Simulation summary

* Hf₀.₅Zr₀.₅O₂, tetragonal, S.G. P42/nmc, cation sites 12.5% In and 12.5% Ta, no applied stress, one SQS realization with cell contents Hf₁₂Zr₁₂In₄Ta₄O₆₄: r2SCAN+rVV10 (remark: the tetragonal cell is distorted, and is tetragonal only on average) density 8.408 g/cm³, effective polar phonon frequency 175 cm-1
* polar Pca2₁ phase of ZrO₂ with 3.12 cat.% La and Cl on 1.56% of anion sites, no applied stress, one SQS realization with cell contents Zr₃₁LaO₆₃Cl: r2SCAN+rVV10 density 6.021 g/cm³, effective polar phonon frequency 297 cm-1
* polar orthorhombic (Pca21) ZrO₂ with Lu on 6.25% of the cation sites and compensating vacancies on 1.56% of the O sites, (001) film, +2% biaxial strain, one Zr₃₀Lu₂O₆₃ SQS: r2SCAN+rVV10 density 6.053 g/cm³, effective polar phonon frequency 281 cm-1
* Ge-doped t-ZrO₂ (P42/nmc, 6.25% Ge on cation sites), epitaxially strained to the (001) plane of the polar phase at +2% biaxial strain, in its own lowest-energy orientation, single Zr₃₀Ge₂O₆₄ SQS: r2SCAN+rVV10 (remark: the tetragonal cell is distorted, and is tetragonal only on average) density 5.814 g/cm³, effective polar phonon frequency 302 cm-1